Within DFT-PBEsol, ZrMgSe₂ (space group P6₃/mmc) is found to have an incompressibility of 90 GPa.